Relaxed structures from a DFT study of an N vacancy near the interface of HfO2 on GaN(0001)

They can include metastable forms and reference structures, such as a clean host or a free molecule. Learned potentials proposed many of the starting structures, and made any amorphous part.

A periodic cell (Ga150H8Hf72N149O146, net moment 1 μB), relaxed in HSE06:
525
Lattice="11.037 11.47 0 -11.92 11.47 0 0.3635 -0.1144 23.3649" pbc="T T T"
N -2.52 2.608 0.095
N 2.567 3.98 0.121
N -6.575 6.397 0.129
N 4.877 6.405 0.145
N 1.842 7.022 0.102
N -1.186 7.892 0.097
N -10.476 10.257 0.12
N -5.192 11.897 0.087
N 6.283 11.898 0.087
N -2.966 14.081 0.091
N -6.144 14.859 0.085
N 5.348 14.865 0.089
N 2.134 15.464 0.12
N -1.666 19.346 0.099
N 0.575 1.592 0.199
N -0.496 4.727 0.155
N -4.453 8.641 0.222
N 6.998 8.642 0.21
N -7.297 9.352 0.226
N 4.165 9.35 0.226
N 0.132 13.093 0.192
N -0.942 16.203 0.157
N 1.405 18.504 0.156
N -3.447 5.651 0.282
N -2.137 10.927 0.326
N 9.335 10.929 0.336
N -3.917 17.116 0.281
N -8.248 12.455 0.374
N 3.242 12.474 0.372
Ga 0.626 8.525 0.587
Ga 4.368 4.582 0.723
Ga -2.625 9.075 0.745
Ga 2.806 10.62 0.745
Ga 3.939 16.052 0.726
Ga 0.116 19.904 0.706
Ga -3.101 20.549 0.726
Ga -0.738 2.916 0.83
Ga -3.919 3.8 0.786
Ga 1.263 5.278 0.791
Ga -1.617 6.128 0.831
Ga 5.842 10.083 0.849
Ga -8.671 10.601 0.771
Ga -3.424 12.319 0.785
Ga 8.048 12.32 0.79
Ga -1.185 14.394 0.829
Ga -4.373 15.264 0.782
Ga 0.822 16.741 0.807
Ga -2.088 17.586 0.829
Ga 3.522 7.618 0.908
Ga -5.62 10.08 0.851
Ga -0.317 11.398 0.948
Ga -6.523 13.104 0.873
Ga 4.963 13.113 0.876
Ga -9.671 13.677 0.906
Ga 1.812 13.685 0.899
Ga 3.125 19.087 0.9
Ga -4.832 6.867 0.953
Ga 6.622 6.869 0.953
Ga -11.809 11.389 0.994
N 4.436 4.582 2.724
N -2.522 9.098 2.748
N 2.716 10.657 2.742
N 4.005 16.049 2.726
N 0.073 19.863 2.711
N -3.041 20.603 2.728
N -0.799 3.001 2.799
N -3.899 3.818 2.761
N 1.342 5.347 2.761
N -1.687 6.105 2.788
N -7.895 7.624 2.826
N 3.491 7.627 2.839
N -5.624 9.969 2.805
N 5.816 9.973 2.802
N -8.738 10.669 2.765
N -3.437 12.222 2.752
N 8.027 12.23 2.757
N -6.534 13.012 2.805
N 4.937 13.01 2.808
N -9.651 13.739 2.841
N 1.83 13.729 2.834
N -1.237 14.462 2.797
N -4.346 15.284 2.756
N 0.914 16.789 2.768
N -2.149 17.57 2.784
N -4.803 6.857 2.857
N 6.638 6.86 2.857
N -0.355 11.377 2.854
N -0.812 22.883 2.89
Ga -2.576 2.533 3.414
Ga 2.688 4.079 3.406
Ga -0.394 4.796 3.42
Ga -3.451 5.59 3.436
Ga 4.847 6.346 3.432
Ga -4.312 8.657 3.42
Ga 7.125 8.666 3.414
Ga -7.405 9.42 3.406
Ga 4.042 9.414 3.4
Ga 0.97 10.044 3.354
Ga -10.49 10.138 3.427
Ga -2.151 10.897 3.407
Ga 9.311 10.91 3.413
Ga -5.197 11.744 3.429
Ga 6.268 11.741 3.43
Ga 3.161 12.443 3.403
Ga -8.306 12.455 3.409
Ga -3.016 14.001 3.408
Ga -6.127 14.811 3.395
Ga 5.356 14.806 3.397
Ga 2.256 15.531 3.404
Ga -0.838 16.268 3.413
Ga -3.913 17.062 3.429
Ga 4.453 17.808 3.433
Ga 1.358 18.577 3.4
Ga -1.696 19.364 3.384
Ga 0.507 1.746 3.468
Ga 1.674 7.149 3.459
Ga -1.169 7.854 3.474
Ga 0.072 13.196 3.454
N 0.949 10.127 5.342
N 0.499 1.757 5.408
N 2.701 4.065 5.367
N -0.389 4.811 5.387
N -3.466 5.586 5.388
N 4.905 6.354 5.378
N 1.813 7.102 5.42
N -1.28 7.872 5.431
N -4.344 8.646 5.374
N 7.131 8.647 5.37
N -7.428 9.404 5.364
N 4.046 9.399 5.359
N -2.152 10.919 5.363
N 9.326 10.922 5.368
N -5.214 11.709 5.372
N 6.261 11.705 5.372
N 3.158 12.449 5.354
N -8.315 12.459 5.36
N 0.057 13.217 5.393
N -3.021 13.995 5.372
N 8.458 13.992 5.378
N -6.117 14.781 5.351
N 5.362 14.775 5.352
N 2.264 15.531 5.364
N -0.829 16.283 5.376
N -3.91 17.062 5.38
N 4.472 17.822 5.379
N 1.374 18.58 5.365
N -1.703 19.353 5.355
N 0.516 21.626 5.382
Ga 2.278 2.266 5.982
Ga -0.82 3.034 6.038
Ga 4.472 4.572 5.992
Ga 1.372 5.32 6.029
Ga -1.705 6.085 6.042
Ga -4.797 6.868 6.012
Ga 6.675 6.869 6.004
Ga 3.583 7.627 6.011
Ga 0.489 8.372 6.045
Ga 8.891 9.146 6.021
Ga -2.595 9.152 6.043
Ga -5.668 9.92 6
Ga 5.806 9.918 5.998
Ga -8.753 10.674 5.995
Ga 2.713 10.662 5.98
Ga -0.378 11.418 5.98
Ga 11.096 11.431 5.997
Ga -3.452 12.205 6.01
Ga 8.021 12.203 6.015
Ga -6.545 12.982 5.968
Ga 4.928 12.976 5.966
Ga 1.834 13.732 5.974
Ga -1.258 14.504 6.024
Ga -4.346 15.273 5.993
Ga 7.131 15.268 5.998
Ga 4.033 16.04 5.99
Ga 0.935 16.799 6.005
Ga -2.141 17.572 6.007
Ga 3.142 19.097 5.998
Ga 0.054 19.849 6.016
N 2.279 2.267 7.929
N 4.486 4.57 7.936
N -5.677 9.91 7.95
N 5.8 9.909 7.948
N -8.762 10.675 7.943
N 2.711 10.67 7.932
N -0.382 11.445 7.938
N -6.536 12.963 7.909
N 4.939 12.96 7.907
N 1.836 13.736 7.92
N -4.336 15.268 7.945
N 4.045 16.039 7.933
N -0.811 3.041 8.012
N 1.376 5.325 7.994
N -1.707 6.092 7.999
N -4.803 6.872 7.973
N 6.673 6.872 7.967
N 3.579 7.624 7.973
N 0.484 8.38 7.998
N -2.592 9.157 7.997
N 8.89 9.153 7.98
N 11.094 11.449 7.95
N -3.452 12.192 7.964
N 8.023 12.19 7.968
N -1.25 14.512 7.999
N 7.141 15.264 7.951
N 0.937 16.801 7.973
N -2.145 17.57 7.971
N 3.136 19.095 7.96
N 0.044 19.851 7.974
Ga -8.301 12.468 8.535
Ga 3.173 12.464 8.526
Ga -6.114 14.743 8.532
Ga 5.362 14.74 8.531
Ga 2.284 15.515 8.539
Ga 0.532 1.746 8.594
Ga 2.728 4.043 8.552
Ga -3.483 5.589 8.593
Ga 4.905 6.353 8.597
Ga 1.819 7.116 8.614
Ga -4.358 8.66 8.639
Ga 7.123 8.659 8.631
Ga -7.436 9.408 8.592
Ga 4.041 9.409 8.594
Ga 0.94 10.181 8.568
Ga -2.124 10.929 8.638
Ga 9.352 10.925 8.637
Ga -5.229 11.685 8.581
Ga 6.247 11.683 8.581
Ga 0.09 13.214 8.582
Ga -3.029 13.973 8.576
Ga 8.447 13.97 8.585
Ga -0.827 16.313 8.63
Ga -3.919 17.064 8.579
Ga 4.462 17.823 8.592
Ga 1.376 18.589 8.602
Ga -1.725 19.349 8.64
Ga 0.499 21.65 8.561
Ga -0.387 4.838 8.653
Ga -1.289 7.878 8.652
N 2.762 4.033 10.488
N -3.506 5.582 10.541
N -7.451 9.414 10.548
N 4.027 9.415 10.55
N 0.934 10.196 10.5
N -5.222 11.669 10.527
N 6.255 11.667 10.527
N -8.279 12.476 10.459
N 3.196 12.475 10.451
N -3.03 13.952 10.548
N -6.107 14.722 10.458
N 5.369 14.721 10.457
N 2.318 15.505 10.476
N -3.943 17.056 10.53
N 0.493 21.666 10.496
N 0.564 1.761 10.568
N 4.878 6.352 10.563
N 1.796 7.113 10.597
N -1.294 7.877 10.611
N -4.368 8.673 10.591
N 7.112 8.674 10.584
N -2.101 10.935 10.601
N 9.377 10.933 10.602
N 0.121 13.231 10.557
N 8.447 13.949 10.556
N -0.819 16.324 10.642
N 4.434 17.823 10.559
N 1.354 18.586 10.586
N -1.733 19.349 10.598
N -0.377 4.85 10.661
Ga -4.373 15.253 11.046
Ga 2.367 2.263 11.126
Ga -0.809 3.021 11.073
Ga 4.524 4.525 11.119
Ga 1.466 5.275 11.138
Ga -4.816 6.89 11.146
Ga 6.666 6.891 11.143
Ga 0.466 8.447 11.12
Ga -8.774 10.716 11.081
Ga 2.705 10.717 11.08
Ga 1.925 13.735 11.116
Ga -1.248 14.495 11.06
Ga 7.101 15.248 11.055
Ga 4.08 15.995 11.112
Ga 1.023 16.748 11.126
Ga 0.025 19.918 11.116
Ga 3.564 7.654 11.19
Ga -0.342 11.45 11.249
Ga -3.48 12.138 11.16
Ga 7.996 12.134 11.165
Ga -6.526 12.958 11.157
Ga 4.949 12.957 11.151
Ga 3.121 19.124 11.186
Ga -1.781 6.117 11.3
Ga -2.603 9.159 11.339
Ga 8.877 9.156 11.334
Ga -5.71 9.938 11.265
Ga 5.769 9.937 11.266
Ga 11.137 11.447 11.252
Ga -2.219 17.59 11.291
O -0.886 2.783 12.922
H 8.853 9.246 12.889
H -2.63 9.257 12.894
O -8.979 11.029 12.863
O 2.5 11.032 12.861
O -1.325 14.259 12.91
O 7.068 15.144 12.924
O -4.408 15.15 12.916
O -7.125 15.692 12.946
O 4.354 15.697 12.938
O 1.611 16.742 12.939
O 2.497 2.39 13.02
O 2.056 5.269 12.951
O -5.074 6.891 12.988
O 6.406 6.888 12.985
O 0.635 8.628 12.993
O -6.556 12.741 12.959
O 4.915 12.746 12.951
O 2.054 13.865 13.01
O 0.192 20.099 12.988
O 0.332 0.083 13.123
O -2.218 6.238 13.073
O 3.393 7.864 13.075
O -5.835 9.921 13.125
O 5.646 9.917 13.127
O -0.109 11.556 13.119
O -3.616 12.082 13.083
O 7.861 12.076 13.089
O -2.655 17.717 13.065
O 2.951 19.333 13.071
Hf 1.538 7.05 13.894
Hf -3.106 13.94 13.89
Hf 8.369 13.935 13.899
Hf 1.095 18.521 13.888
Hf 0.694 1.932 13.985
Hf 0.253 13.405 13.976
Hf -5.047 5.096 14.086
Hf -5.488 16.564 14.084
Hf -6.34 8.036 14.181
Hf 5.142 8.036 14.18
Hf -8.004 12.297 14.165
Hf 3.474 12.3 14.161
Hf 3.34 4.346 14.339
Hf -10.252 10.203 14.334
Hf 1.227 10.206 14.329
Hf 2.895 15.816 14.326
O 4.702 6.032 14.612
Hf -4.603 11.086 14.61
Hf 6.881 11.08 14.621
O 4.26 17.501 14.613
O -0.036 5.994 14.692
O -0.479 17.464 14.683
O -2.492 4.094 15.048
Hf -2.048 6.186 15.008
O -4.67 9.012 14.982
O 6.815 9.005 14.984
O -2.935 15.573 15.038
Hf -2.489 17.665 15.001
O 1.434 12.283 15.143
O 1.478 3.418 15.199
O -8.398 10.461 15.166
O 3.081 10.46 15.162
O -10.044 12.281 15.15
O 1.04 14.887 15.192
O -1.461 13.31 15.349
O -1.019 1.836 15.363
O 2.417 5.918 15.429
O 3.531 14.006 15.445
O 1.976 17.385 15.416
O 1.447 8.29 15.475
O -6.351 11.857 15.545
O 5.127 11.86 15.538
O -4.177 13.185 15.496
O 7.303 13.174 15.504
O -7.947 14.002 15.451
O 1.01 19.76 15.469
O -4.045 6.29 15.558
O -4.486 17.764 15.559
O -0.156 10.17 15.788
O -5.9 15.561 15.776
O 5.585 15.558 15.778
O -0.588 21.639 15.804
O -2.943 10.741 15.864
O 8.543 10.732 15.869
O -7.194 8.381 16.105
O 4.285 8.382 16.105
O -1.792 7.947 16.218
O -2.231 19.417 16.228
Hf 0.697 4.956 16.332
Hf 0.256 16.426 16.32
Hf -3.641 8.873 16.658
Hf 7.839 8.864 16.665
Hf -1.203 11.66 16.668
Hf 10.275 11.653 16.677
Hf -5.903 13.693 16.696
Hf 5.575 13.693 16.696
Hf 4.195 10.392 16.847
Hf -2.102 3.143 16.895
O -1.5 5.27 16.858
Hf -7.289 10.386 16.856
Hf -2.549 14.618 16.883
O -1.944 16.748 16.852
Hf 2.983 7.131 17.008
Hf -9.392 13.683 17.039
Hf 2.089 13.69 17.032
Hf 2.54 18.592 17.002
O -5.251 10.162 17.145
O 6.236 10.175 17.135
Hf -0.006 8.591 17.157
Hf -0.437 20.058 17.174
O 4.651 5.862 17.314
O 4.215 17.333 17.317
O 2.43 4.344 17.361
Hf -4.795 5.458 17.414
O 1.99 15.82 17.356
Hf -5.243 16.934 17.409
O 0.843 1.22 17.548
O 0.733 6.605 17.505
O 0.403 12.693 17.541
O 0.309 18.072 17.483
O -0.106 3.625 17.629
O -4.376 14.927 17.569
O 7.103 14.917 17.573
O -0.552 15.093 17.606
O -8.372 11.986 17.709
O 3.116 11.994 17.693
O -4.552 7.497 17.889
O 6.901 7.504 17.892
O 2.06 8.899 17.86
O 1.626 20.368 17.862
O -2.118 12.923 18.016
O 9.367 12.917 18.035
O -7.493 14.295 18.098
O 3.982 14.298 18.101
O -0.851 10.203 18.173
O -1.295 21.673 18.187
O -5.808 12.39 18.349
O 5.673 12.39 18.349
O -3.283 9.578 18.666
O 8.191 9.569 18.676
Hf 3.831 4.724 18.796
O -3.069 5.785 18.831
O 4.425 9.839 18.837
Hf 3.389 16.203 18.8
O -3.511 17.285 18.826
Hf -1.102 5.612 18.865
O -7.061 9.849 18.852
Hf -1.55 17.101 18.855
O 3.075 6.719 19.078
O -1.063 7.643 19.116
O 2.63 18.19 19.073
O -1.415 19.12 19.113
Hf 0.053 2.263 19.199
Hf -5.104 10.566 19.168
Hf 6.376 10.568 19.165
Hf -0.392 13.752 19.184
O -6.049 16.31 19.24
O 5.428 16.312 19.243
O 2.139 2.725 19.331
O 1.682 14.217 19.332
Hf -7.59 12.615 19.615
Hf 3.892 12.617 19.612
O -1.844 15.205 19.647
O -1.402 3.719 19.66
Hf -3.564 7.589 19.707
Hf -8.621 8.917 19.719
Hf 2.845 8.951 19.712
Hf -4.051 19.063 19.728
Hf -1.835 10.483 19.936
Hf 9.649 10.473 19.95
O -0.073 0.561 20.311
O 2.346 10.768 20.288
O -0.552 12.055 20.286
O -5.035 8.911 20.434
O 6.424 8.92 20.45
O -9.142 10.704 20.364
O -3.567 11.637 20.425
O 7.92 11.631 20.43
O 1.364 5.109 20.746
O -6.206 11.53 20.74
O 5.275 11.53 20.736
O -6.371 13.971 20.695
O 5.118 13.973 20.697
O 1.347 7.904 20.826
O 0.925 16.605 20.8
O 0.931 19.371 20.873
O 3.909 4.704 20.951
O -2.439 8.749 20.994
O 3.471 16.176 20.955
O -2.874 20.192 20.975
O -1.403 5.902 21.076
O -7.461 7.927 21.134
O 3.986 7.956 21.131
Hf -5.758 15.869 21.148
O -1.856 17.373 21.069
O -4.583 6.46 21.183
O -0.308 9.88 21.205
Hf 5.727 15.873 21.151
O -5.059 17.929 21.189
O 0.202 2.846 21.3
Hf -0.642 7.843 21.28
O -8.965 12.947 21.336
O 2.531 12.972 21.333
O -0.243 14.321 21.289
O -3.984 14.878 21.277
O 7.499 14.877 21.284
Hf -1.067 19.296 21.29
O -0.766 21.335 21.255
Hf 2.144 3.342 21.44
Hf 2.64 6.442 21.389
Hf 1.698 14.828 21.445
Hf -4.825 12.803 21.494
Hf 6.657 12.805 21.495
Hf 2.217 17.916 21.454
Hf -10.476 11.41 21.618
Hf 1.006 11.463 21.555
Hf -1.474 3.927 21.687
Hf -1.919 15.399 21.678
Hf -5.682 8.027 22.071
Hf 5.756 8.031 22.085
H -3.191 5.771 22.657
H -1.685 10.791 22.681
H 9.808 10.812 22.692
H -7.944 12.446 22.723
H 3.544 12.464 22.721
H -3.657 17.238 22.656
N 1.398 10.237 23.343
